DFT results

Within hybrid DFT (HSE06), cubic V2HfO7 (space group Pa-3) is found to have a calculated direct band gap of 4.28 eV, a ρ_calc of 3.74 g/cm³ and an energy above the convex hull of competing phases of -81 meV/atom.
Within hybrid DFT (HSE06), Zn5CuS5Br (space group Pmc21) is found to have a calculated direct band gap of 2.14 eV.
Within DFT (r2SCAN), the (110) surface of MgNbIrZn (space group F-43m) is found to have a specific surface energy of 1.98 J m-2.
Within DFT (r2SCAN), the (101) surface of ZrFeCo (space group Imma) is found to have a specific surface energy of 2.42 J m-2.
GaScO3 (space group Pnma) was studied in HSEsol, where its cell volume per atom equals 9.8 Å³ per atom.
Ca2Ni3O8 (space group R-3m) was studied in r2SCAN+U+rVV10, where its ρ_calc equals 4.44 g/cm³ and its energy above the convex hull of competing phases equals 70 meV/atom.
HfBaP2 (space group I-42d) was studied in DFT (r2SCAN), where its cell volume per atom equals 30.1 Å³ per atom.
M′-TaNdO4 was studied in DFT-PBEsol, where its G equals 70 GPa and its Young's modulus of elasticity equals 184 GPa.
the (010) SnInCo2W4 surface (space group Cmcm) was studied in DFT (r2SCAN), where its work function φ equals 4.58 eV.
TiYSbO6 (space group P312) was studied in r2SCAN+rVV10, where its ρ_calc equals 5.27 g/cm³, its energy above the convex hull of competing phases equals 26 meV/atom and its atomization energy per atom equals 6.11 eV per atom.
VCd28Li3Se32 (space group R3) was studied in r2SCAN+rVV10, where its incompressibility equals 46 GPa.
Mo4TaSc3O20 (space group P-1) was studied in r2SCAN+U, where its G equals 26 GPa and its Young's modulus of elasticity equals 62 GPa.
Within r2SCAN+rVV10, Be2GeSiAs4 (space group Pc) is found to have a ρ_calc of 4.53 g/cm³ and an atomization energy per atom of 3.87 eV per atom.
BaTi4O6 (space group P4/mmm) was studied in r2SCAN+U, where its cell volume per atom equals 12.2 Å³ per atom.
K3SrTeBr3 (space group P4/mmm) was studied in r2SCAN+rVV10, where its ρ_calc equals 3.33 g/cm³, its energy above the convex hull of competing phases equals 28 meV/atom and its atomization energy per atom equals 3.42 eV per atom.
orthorhombic Y2Mo3O12 (space group Pbcn) was studied in DFT (r2SCAN), where its ρ_calc equals 3.08 g/cm³, its energy above the convex hull of competing phases equals 8 meV/atom and its atomization energy per atom equals 6.19 eV per atom. As measured, Y2Mo3O12 (tetragonal, P-421m) has a density of 4.79 g/cm³.
Within r2SCAN+rVV10, TeSe (space group P3121) is found to have an incompressibility of 22 GPa.
BiBa2RbO (space group P4/mmm) was studied in r2SCAN+rVV10, where its incompressibility equals 38 GPa.
Within DFT (r2SCAN), Ta4Co6Rh5Ir (space group I-4m2) is found to have a ρ_calc of 13.79 g/cm³, an energy above the convex hull of competing phases of 39 meV/atom, an atomization energy per atom of 6.26 eV per atom and a total DOS at the Fermi energy of 0.59 per eV per atom.
Within DFT-PBEsol, wadeite-type HfK2Si3O9 is found to have a ΔH_f of -2.90 eV per atom.
Within a fit to the RPA's screening (on r2SCAN's bands), WTeSe (space group P63mc) is found to have an inverse screening length of 1.33 Å⁻¹.
Ga3Cu3Si5P8S4 (space group I-4) was studied in HSE06 with spin-orbit coupling where it matters, averaged at 300 K, over all directions, where its average effective mass of holes with the HSE06 hybrid functional equals 0.84 m₀.
W3NaC2N2 (space group P63/mmc) was studied in DFT (r2SCAN), where its calculated band-gap energy equals 0.00 eV.
the (100) Pd3As surface (space group P42/n) was studied in DFT (r2SCAN) (remark: on (100), next to Pd), where its ΔE‡_diss(H2*, r²SCAN) equals 0.26 eV, its r2SCAN energy of H2 fragments coadsorbed on neighboring sites equals -0.72 eV and its energy of the H2 dissociation transition state with the r2SCAN functional equals -0.22 eV.